Computed values

Formula	Space group	System	Theory	Remark	Result
GaNbF6	R-3, no. 148	CB electrons	HSE06+SOC	The electrons are so heavy that they may hop rather than move in bands, which the calculation assumes	Seebeck coefficient at 300 K (doping 1e+18 per cm³) -777 μV/K; Seebeck coefficient at 300 K (doping 1e+19 per cm³) -579 μV/K; Seebeck coefficient at 300 K (doping 1e+20 per cm³) -381 μV/K; Seebeck coefficient at 300 K (doping 1e+21 per cm³) -188 μV/K
BCBF (BaCa(BO3)F)	Cm, no. 8	holes	r²SCAN+SOC	-	Seebeck coefficient at 300 K (doping 1e+18 per cm³) 665 μV/K; Seebeck coefficient at 300 K (doping 1e+19 per cm³) 467 μV/K; Seebeck coefficient at 300 K (doping 1e+20 per cm³) 272 μV/K; Seebeck coefficient at 300 K (doping 1e+21 per cm³) 90 μV/K
copper(I) oxide (Cu2O)	P21/m, no. 11	holes	r²SCAN+SOC	The undoped crystal's own electrons and holes change the coefficient by 10 μV/K or more up to 10²⁰ per cm³ at 300 K, up to 10²⁰ at 600 K and up to 10²¹ at 900 K, and the second set's often at heavier doping and lower temperature too. Those values, of which some even have their sign reversed, hang on the overlap, and on giving electrons and holes the same relaxation time. r2SCAN can close a real gap. HSE06 gives these bands a gap of 0.35 eV	Seebeck coefficient at 300 K (doping 1e+18 per cm³) 1 μV/K; Seebeck coefficient at 300 K (doping 1e+19 per cm³) 3 μV/K; Seebeck coefficient at 300 K (doping 1e+20 per cm³) 12 μV/K; Seebeck coefficient at 300 K (doping 1e+21 per cm³) 48 μV/K
CaGe3S4	Cmcm, no. 63	CB electrons	HSE06+SOC	-	Seebeck coefficient at 300 K (doping 1e+18 per cm³) -391 μV/K; Seebeck coefficient at 300 K (doping 1e+19 per cm³) -206 μV/K; Seebeck coefficient at 300 K (doping 1e+20 per cm³) -88 μV/K; Seebeck coefficient at 300 K (doping 1e+21 per cm³) -59 μV/K
ZnBe3O4	I-42m, no. 121	CB electrons	HSE06+SOC	-	Seebeck coefficient at 300 K (doping 1e+18 per cm³) -391 μV/K; Seebeck coefficient at 300 K (doping 1e+19 per cm³) -201 μV/K; Seebeck coefficient at 300 K (doping 1e+20 per cm³) -62 μV/K
Ga2SnSe4	Cccm, no. 66	CB electrons	HSE06+SOC	-	Seebeck coefficient at 300 K (doping 1e+18 per cm³) -513 μV/K; Seebeck coefficient at 300 K (doping 1e+19 per cm³) -319 μV/K; Seebeck coefficient at 300 K (doping 1e+20 per cm³) -149 μV/K; Seebeck coefficient at 300 K (doping 1e+21 per cm³) -57 μV/K
ditellurium pentoxide (Te2O5)	P21, no. 4	CB electrons	HSE06+SOC	-	Seebeck coefficient at 300 K (doping 1e+18 per cm³) -517 μV/K; Seebeck coefficient at 300 K (doping 1e+19 per cm³) -321 μV/K; Seebeck coefficient at 300 K (doping 1e+20 per cm³) -145 μV/K; Seebeck coefficient at 300 K (doping 1e+21 per cm³) -36 μV/K
BiAlTeO6	P312, no. 149	holes	r²SCAN+SOC	-	Seebeck coefficient at 300 K (doping 1e+18 per cm³) 498 μV/K; Seebeck coefficient at 300 K (doping 1e+19 per cm³) 302 μV/K; Seebeck coefficient at 300 K (doping 1e+20 per cm³) 129 μV/K; Seebeck coefficient at 300 K (doping 1e+21 per cm³) 56 μV/K
HgP2	Pna21, no. 33	holes	HSE06+SOC	-	Seebeck coefficient at 300 K (doping 1e+18 per cm³) 522 μV/K; Seebeck coefficient at 300 K (doping 1e+19 per cm³) 328 μV/K; Seebeck coefficient at 300 K (doping 1e+20 per cm³) 160 μV/K; Seebeck coefficient at 300 K (doping 1e+21 per cm³) 67 μV/K
SnNb3S6	P6322, no. 182	CB electrons	r²SCAN+SOC	The undoped crystal's own electrons and holes change the coefficient by 10 μV/K or more up to 10²¹ per cm³ at 300 K, up to 10²¹ at 600 K and up to 10²¹ at 900 K, and the second set's often at heavier doping and lower temperature too. Those values, of which some even have their sign reversed, hang on the overlap, and on giving electrons and holes the same relaxation time. r2SCAN can close a real gap. HSE06 gives these bands no gap	Seebeck coefficient at 300 K (doping 1e+18 per cm³) 14 μV/K; Seebeck coefficient at 300 K (doping 1e+19 per cm³) 14 μV/K; Seebeck coefficient at 300 K (doping 1e+20 per cm³) 15 μV/K; Seebeck coefficient at 300 K (doping 1e+21 per cm³) 20 μV/K
Sn2TeSe6	C2/m, no. 12	CB electrons	r²SCAN+SOC	The undoped crystal's own electrons and holes change the coefficient by 10 μV/K or more up to 10¹⁹ per cm³ at 600 K and up to 10²⁰ at 900 K, and the second set's often at heavier doping and lower temperature too. Those values hang on the gap, and on giving electrons and holes the same relaxation time. r2SCAN usually makes a gap too narrow. HSE06 gives these bands a gap of 0.58 eV	Seebeck coefficient at 300 K (doping 1e+18 per cm³) -463 μV/K; Seebeck coefficient at 300 K (doping 1e+19 per cm³) -273 μV/K; Seebeck coefficient at 300 K (doping 1e+20 per cm³) -116 μV/K; Seebeck coefficient at 300 K (doping 1e+21 per cm³) -30 μV/K
Sr5Si2N6	C2/c, no. 15	CB electrons	r²SCAN+SOC	-	Seebeck coefficient at 300 K (doping 1e+18 per cm³) -386 μV/K; Seebeck coefficient at 300 K (doping 1e+19 per cm³) -197 μV/K; Seebeck coefficient at 300 K (doping 1e+20 per cm³) -59 μV/K
Ta2Ni3S8	Pbam, no. 55	CB electrons	r²SCAN+SOC	The undoped crystal's own electrons and holes change the coefficient by 10 μV/K or more up to 10¹⁸ per cm³ at 600 K and up to 10¹⁹ at 900 K, and the second set's often at heavier doping and lower temperature too. Those values hang on the gap, and on giving electrons and holes the same relaxation time. r2SCAN usually makes a gap too narrow. HSE06 gives these bands a gap of 1.08 eV	Seebeck coefficient at 300 K (doping 1e+18 per cm³) -592 μV/K; Seebeck coefficient at 300 K (doping 1e+19 per cm³) -395 μV/K; Seebeck coefficient at 300 K (doping 1e+20 per cm³) -208 μV/K; Seebeck coefficient at 300 K (doping 1e+21 per cm³) -60 μV/K
In2SnS	I-42d, no. 122	CB electrons	r²SCAN+SOC	The undoped crystal's own electrons and holes change the coefficient by 10 μV/K or more up to 10¹⁸ per cm³ at 300 K, up to 10¹⁸ at 600 K and up to 10¹⁹ at 900 K, and the second set's often at heavier doping and lower temperature too. Those values hang on the gap, and on giving electrons and holes the same relaxation time. r2SCAN can close a real gap. HSE06 gives these bands a gap of 0.25 eV	Seebeck coefficient at 300 K (doping 1e+18 per cm³) -65 μV/K; Seebeck coefficient at 300 K (doping 1e+19 per cm³) -37 μV/K
Cu2InGaTe4	I-4, no. 82	holes	HSE06+SOC	-	Seebeck coefficient at 300 K (doping 1e+18 per cm³) 427 μV/K; Seebeck coefficient at 300 K (doping 1e+19 per cm³) 238 μV/K; Seebeck coefficient at 300 K (doping 1e+20 per cm³) 88 μV/K; Seebeck coefficient at 300 K (doping 1e+21 per cm³) 28 μV/K
BiAl2S4	P4/nnc	electrons	r²SCAN+SOC	-	Seebeck coefficient at 300 K (doping 1e+18 per cm³) -639 μV/K; Seebeck coefficient at 300 K (doping 1e+19 per cm³) -441 μV/K; Seebeck coefficient at 300 K (doping 1e+20 per cm³) -241 μV/K; Seebeck coefficient at 300 K (doping 1e+21 per cm³) -48 μV/K